Simulation summary

HSE06 ΔSCF on r²SCAN geometries gives a Ga atom (neighbours O at 1.83, 1.85 and 1.89 Å; H at 1.65 Å; nearest metal Ga at 3.19 Å; 1.64 Å from the defect) at an O vacancy holding one H (charge +1; as H on metal; the missing O was bonded to 1 In and 2 Ga; nearest metals Ga at 1.6 Å, In at 2.2 Å, Ga at 2.8 Å, In at 3.4 Å and Ga at 3.6 Å) in amorphous ternary oxide containing indium and gallium in a mole ratio of 1 to 1 (remark: not checked against measurements; a learned potential made the glass; includes a lasting rearrangement of the glass; without the cell's charged background, about 0.2 eV higher per unit of positive charge) a Ga 2p core-level shift (CLS) from the mean Ga binding energy in the pristine film of 0.57 eV. PBEsol ΔSCF on r²SCAN geometries predicts that Ru on Ga's site in zinc-blende GaP in F-43m (charge +1, atom: Ga with 4 P at 2.35 to 2.41 Å, 3.8 Å from the defect) (remark: such values missed their lab check, which had only other elements; one k-point can split like atoms by about 0.3 eV) has a binding-energy shift of the Ga 2p photoemission peak from its position in the defect-free material of 0.18 eV. r²SCAN ΔSCF predicts that a Ga atom (with a share of the trapped electrons; neighbours O at 1.89, 1.92 and 2.08 Å; nearest metal Ga at 2.54 Å; 1.28 Å from the defect) at an O vacancy with one H 2.9 Å away (charge -1; as H on metal; the missing O was bonded to 3 Ga; the metals nearest to the vacant site are Ga at 1.3 Å, Ga at 1.6 Å, Ga at 2.6 Å, Ga at 3.5 Å and Ga at 3.5 Å) in amorphous Ga2O3 (a-Ga2O3) (remark: not checked against measurements; a learned potential made the glass; metals trap two of the electrons; without the cell's charged background, about 0.2 eV higher per unit of positive charge) has a Ga 2p core-level shift (CLS) from the mean Ga binding energy in the pristine film of -0.40 eV. r²SCAN ΔSCF gives a Ga atom (neighbours O at 1.79, 1.84, 1.86 and 1.92 Å; nearest metal Ga at 2.86 Å; 3.55 Å from the defect) at an O vacancy (charge +2; the missing O was bonded to 3 Ga; nearest metals Ga at 2.0 Å, Ga at 2.5 Å, Ga at 3.1 Å, Ga at 3.5 Å and Ga at 3.5 Å) in amorphous ternary oxide containing gallium and zinc in a mole ratio of 2 to 1 (remark: not checked against measurements; a learned potential made the glass; without the cell's charged background, about 0.2 eV higher per unit of positive charge) a Ga 2p core-level shift (CLS) from the mean Ga binding energy in the pristine film of 0.10 eV. LAK ΔSCF on r²SCAN geometries predicts that a Ga atom (neighbours O at 1.81, 1.83 and 1.88 Å; H at 1.56 Å; nearest metal Ga at 2.78 Å; 1.56 Å from the defect) at interstitial H (charge -1; as H on metal; nearest metals Ga at 1.6 Å, Ga at 2.3 Å, Ga at 2.5 Å, Ga at 2.7 Å and Ga at 3.0 Å) in amorphous In-Ga-Zn oxide (In:Ga:Zn = 2:3:1) (remark: not checked against measurements; a learned potential made the glass; usually not the lowest form at this charge; without the cell's charged background, about 0.2 eV higher per unit of positive charge) has a Ga 2p core-level shift (CLS) from the mean Ga binding energy in the pristine film of -0.48 eV. HSE06 ΔSCF on r²SCAN geometries gives a Ga atom (with a share of the trapped electrons; neighbours O at 1.90, 1.95 and 1.96 Å; nearest metal Ga at 2.57 Å; 1.74 Å from the defect) at an O vacancy holding one H (charge -1; as H on metal; the missing O was bonded to 3 Ga; nearest metals Ga at 1.6 Å, Ga at 1.7 Å, Ga at 2.2 Å, Ga at 3.2 Å and Ga at 3.3 Å) in amorphous ternary oxide containing gallium and zinc in a mole ratio of 5 to 1 (remark: not checked against measurements; a learned potential made the glass; metals trap two of the electrons; without the cell's charged background, about 0.2 eV higher per unit of positive charge) a Ga 2p core-level shift (CLS) from the mean Ga binding energy in the pristine film of -0.47 eV.